Computed values

Within PBEsol, a neutral O vacancy (site 2 of 3) in Sr2CoReO6 (space group P21/c) (40-atom cell) (remark: not the ground state; doubtful) is found to have a net μ_spin per cell of 6 Bohr magnetons and a largest atomic spin magnetic moment of 2.238 Bohr magnetons. BeHg3Te2S2 (space group Amm2, orthorhombic) was studied in HSE06 (remark: doubtful: it includes the strain energy of another functional's geometry), where its alloy formation enthalpy from the Amm2 parent compounds BeHg3Te4 and BeHg3S4 equals 58.94 meV atom⁻¹. ordered AgBr0.5Cl1.5 (space group Pm, monoclinic) was studied in r²SCAN+D3(BJ), where its average spacing between adjacent layers equals 5.645 angstrom. ordered YNi2Ge1.5Si0.5 (space group P-4m2, tetragonal) was studied in HSE06, where its density of states within about 0.4 eV of the Fermi energy equals 0.396 states/eV per atom. The (100) face of UPS (space group P4/nmm, tetragonal) (3.7 Å thick film) was studied in PBEsol+D4, where its density of states within about 0.2 eV of the Fermi energy equals 1.497 states/eV per atom, its electron spin polarization in an energy window around EF equals 94.62 % and its largest atomic spin magnetic moment equals 2.013 Bohr magnetons. The (010) face of Cd2HgO3 (space group Imm2, orthorhombic) (21.7 Å thick film) was studied in PBEsol, where its ionisation energy equals 5.75 eV. Within HISS, the (10-10) face of HfAu2Al (space group P63/mmc, hexagonal) (7.6 Å thick film) is found to have a work function of 4.37 eV. The (11-20) face of NiCu5 (space group P-3m1, trigonal) (7.5 Å thick film) was studied in r²SCAN+rVV10, where its density of states within about 0.2 eV of the Fermi energy equals 0.442 states/eV per atom, its electron spin polarization in an energy window around EF equals -18.62 % and its largest atomic spin magnetic moment equals 0.643 Bohr magnetons. Within rVV10, a substitutional Cl impurity at the F site (site 6 of 6) in ZnAs2F12 (space group P-1, triclinic) (1/36 substitution) is found to have a unit-cell edge length a of 4.935 angstrom, a lattice parameter b of 5.293 angstrom, a unit-cell parameter c of 8.758 angstrom, a ⟨dNN⟩ at the dopant site of 2.136 angstrom and a volume change per atom of 4.399 %. Within PBEsol+D3(BJ), Sn2Si3GeSe12 (space group P1) is found to have an average electron effective mass of 0.44 mₑ. The (100) face of Pb2FeTaO6 (space group I4/m, tetragonal) (5.6 Å thick film) was studied in PET-OMat-S (machine-learned potential) (remark: not the ground state; doubtful), where its surface formation energy equals 0.38 J/m^2. Within PBEsol, the (11-20) surface of V3PO7 (space group R3m) (4.0 Å film) is found to have an ionisation energy of 3.83 eV. Within PBEsol, MnB4 (space group Pnnm, orthorhombic) is found to have an E_form of -0.33 eV/atom. Rh substituting for Cu in delafossite YCuO2 (space group R-3m) (1 in 7) was studied in r2SCAN, where its substitutional energy equals 1.85 eV. Within r2SCAN, the (11-20) face of Au3Ag (space group P-6m2, hexagonal) (4.3 Å thick film) is found to have a surface formation energy of 1.07 J/m^2. Within HSE12s, the (010) surface of MgAgInSe3 (space group Cm) (8.5 Å film) is found to have an ionisation energy of 6.45 eV. Within PBEsol, a neutral Cd vacancy (next to 1 S and 3 Se) in Cd2Zn3S3Se2 (space group Cm) (30-atom cell, from the pure elements) (remark: doubtful) is found to have a defect formation energy of 2.63 eV. Within M06-2X, ScAgCr2O8 (space group I-4m2) is found to have a calculated max. energy gap near EF of 4.711 eV and a calculated energy gap between occupied and unoccupied states of 4.711 eV. Within HSE06, the (110) face of AgSn4Se5 (space group I4/m, tetragonal) (19.6 Å thick film) is found to have a density of states within about 0.2 eV of the Fermi energy of 0.265 states/eV per atom. The (010) face of ordered Sr0.5Ca0.5Ga (space group Amm2, orthorhombic) (6.2 Å thick film) was studied in HSE06 (remark: doubtful: it includes the strain energy of another functional's geometry), where its surface formation energy equals 0.63 J/m^2. The (11-20) face of TiIrGe (space group P-6m2, hexagonal) (10.6 Å thick film) was studied in optB88-vdW (remark: doubtful: it includes the strain energy of another functional's geometry), where its surface formation energy equals 2.09 J/m^2. A neutral Pt vacancy (site 1 of 7) in Pt11In5 (space group P2/m) (32-atom cell, Pt-rich) was studied in PBEsol, where its defect formation energy equals 1.41 eV. Within HSE06, the (110) face of GeSiC (space group I41md, tetragonal) (14.2 Å thick film) is found to have an electron affinity χ of 4.85 eV. Within HSE06, a substitutional Cl impurity at the O site in cubic antiperovskite Ba3SnO (1/8 substitution) is found to have a net μ_spin per cell of 3 Bohr magnetons and a largest atomic spin magnetic moment of 0.167 Bohr magnetons. Cl substituting for F (2-fold site) in PdAgF4 (space group C2/c) (1 in 16) was studied in r2SCAN (remark: doubtful: the average over energy may be far from the value at the Fermi level itself, and can even change the other way), where its density of states within about 0.4 eV of the Fermi energy equals 0.441 states/eV per atom. Within r2SCAN, the (10-10) surface of MgYPd (space group P-62m) (12.8 Å film) is found to have a work function of 3.08 eV. A neutral Hf vacancy in a sheet of Hf2TiSe2Te4 (27-atom supercell) was studied in LDA (remark: doubtful), where its work function equals 5.19 eV. Within PBEsol+DMFT, a substitutional Ag impurity at the Au site in TiCo4Au (space group F-43m, cubic) (1/4 substitution) is found to have a largest screened d-shell local moment in the paramagnetic phase of 0.668 Bohr magnetons and a largest instantaneous d-electron local moment of 1.629 Bohr magnetons. Within PET-OMat-S+D3(BJ) (machine-learned potential), a substitutional Br impurity at the S site (next to 2 Cd and 2 Zn) in Mg2CdZn3S6 (space group Cm, monoclinic) (1/12 substitution) is found to have a substitutional energy of 1.14 eV. Within TASK, O substituting for N (5-fold site) in Ca3MnN3 (space group Cmcm) (1 in 12) is found to have a net μ_spin per cell of 1 Bohr magnetons and a largest atomic spin magnetic moment of 3.070 Bohr magnetons. The (11-20) face of RbLi2AcBi2 (space group P-3m1, trigonal) (9.8 Å thick film) was studied in r2SCAN, where its electron affinity χ equals 2.45 eV. MnCuGa (space group P-6m2, hexagonal) was studied in PBEsol, where its mean atomic volume equals 12.7 Å³/atom.